First-principles data

Within rev-vdW-DF2, HfSeI (Pmmn) is found to have a density of 7.64 g/cm³, an energy above competing phases of 11 meV/atom and a states at Fermi level of 0.34 per eV per atom. hexagonal Pd3Pt3Ti2 (#194) was studied in DFT (r2SCAN), where its density equals 13.94 g/cm³, its energy above competing phases equals -9 meV/atom, its cohesive energy equals 5.66 eV/atom and its states at Fermi level equals 0.23 per eV per atom. Sc9Al3N2 (P-3m1) was studied in DFT (r2SCAN), where its density equals 3.29 g/cm³, its energy above competing phases equals 35 meV/atom, its cohesive energy equals 4.95 eV/atom and its states at Fermi level equals 0.76 per eV per atom. Within r2SCAN+rVV10, LaNbSi (P4/nmm) is found to have a density of 6.23 g/cm³, an energy above competing phases of 33 meV/atom, a cohesive energy of 5.89 eV/atom and a states at Fermi level of 0.51 per eV per atom.